Simulation summary

[DFT (LDA)] trigonal InGa3Se3S (P3m1): E_f = -0.57 eV per atom
[MACE-MPA-0 (machine-learned potential)] tetragonal CsLaHf2O6 (P4/mmm): E_f = -3.37 eV per atom
[PET-OMat-S (machine-learned potential)] cubic MnPtAgGe (F-43m): E_f = -0.08 eV per atom
[DFT (PBEsol)] triclinic NaH2Sb3O9 (P-1): E_f = -1.32 eV per atom
[DFT (PBE)] hexagonal MoZrS4 (P-6m2) (remark: doubtful: it includes the strain energy of another functional's geometry): E_f = -1.09 eV per atom
[rVV10] hexagonal BP (P-6m2): E_f = -0.07 eV per atom; vs experimental value: BP (phase not stated): formation enthalpy -27.6 kcal/mol (298 K, crystalline, fluorine bomb calorimetry)
[DFT (r2SCAN)] orthorhombic NiCuZn2 (Pmmm): E_f = -0.17 eV per atom
[DFT (PBE)] trigonal Co3PdFe2 (P3m1): E_f = 0.09 eV per atom